Compound  Space group  Method  Energy gain of the lowest magnetic state found (collinear or noncollinear) over the trial's own order [meV per magnetic atom]  Noncollinear stabilization energy with the crystal structure held fixed [meV per magnetic atom]  Angle between moments on the nearest non-collinearly aligned neighbours [degrees]  Energy gain of noncollinear order over the lowest collinear state [meV per magnetic atom]  E(lowest coplanar or collinear) − E(noncoplanar) [meV per magnetic atom]  Stabilisation of the most favourable collinear or non-collinear magnetic structure with respect to FM [meV per magnetic atom]
Fe2WO6  R3m  r²SCAN+U  13.6  18.4  120  13.6  0.0  207
K3OsNb2O9  P-3m1  DFT-r2SCAN  23.4  13.5  120  12.8  0.0  205